DFT results

1. Rb2KPaF8 (I-4m2): r2SCAN meta-GGA electrons per atom (filled shells, Rb 4p) 6.0, band centre from the valence band top (filled shells, Rb 4p) -6.39 eV, electrons per atom (filled shells, K 3p) 6.0, band centre from the valence band top (filled shells, K 3p) -9.26 eV, electrons per atom (filled shells, Pa 6d) 1.3, band centre from the valence band top (filled shells, Pa 6d) -2.37 eV
2. CsCuNpSe3 (Cmcm): r2SCAN+rVV10 quadrupole coupling size (Cu) 3.27 MHz, highest NQR line (Cu) 1.70 MHz
3. AlAsSe4 (C2/c): HSE06 hybrid DFT computed least direct gap 1.69 eV, computed band gap with spin-orbit coupling 1.63 eV
4. SrPdGe2 (R-3m): r2SCAN meta-GGA quadrupole coupling size (Pd) 71.5 MHz, highest NQR line (Pd) 21.5 MHz, field gradient Vzz (Ge) -0.76 ×10²¹ V/m², field gradient's asymmetry (Ge) 0.00, quadrupole coupling size (Ge) 3.60 MHz, highest NQR line (Ge) 0.599 MHz
5. Cs2PbPdCl6 (Fm-3m): r2SCAN+rVV10 energy of formation -1.6 eV/atom
6. ScTiRuRh (P4mm), ruthenium-99 Mössbauer spectra: r2SCAN meta-GGA isomer shift against Ru metal (Ru) -0.01 mm/s, quadrupole coupling (Ru) 0.24 mm/s, field gradient Vzz (Ru) 3.07 ×10²¹ V/m², field gradient's asymmetry (Ru) 0.00
7. FeRh5Cu2 (I4/mmm): r2SCAN meta-GGA resistivity times mean free path along worst axis 12.5 ×10⁻¹⁶ Ω m²
8. MgHgS2 (Cm): r2SCAN + SOC r2SCAN gap with the coupling 1.47 eV
9. Ra2GdAmO6 (Fm-3m): r2SCAN meta-GGA sizes of spin moments (with spin-orbit coupling, Gd) 6.80 μB, sizes of spin moments (with spin-orbit coupling, Am) 3.78 μB
10. Y(SeO4)F (C2/m): r2SCAN shifted to the HSE06 gap onset of direct absorption at 1 per μm 6.83 eV, computed onset above band gap 0.41 eV, onset of direct absorption at 10 per μm 7.28 eV, direct absorption at 589 nm 0.00 per μm, efficiency of an ideal solar cell 0.5 μm thick by direct absorption 0.0 %
11. Sr2GeAsP (P21/m): HSE06 hybrid DFT computed band gap 0.0 eV
12. BaNbRhAs2 (I-4m2): r2SCAN meta-GGA colour CIELAB (L*) 73, colour CIELAB (a*) -5, colour CIELAB (b*) 4, colour CIELAB (C*) 7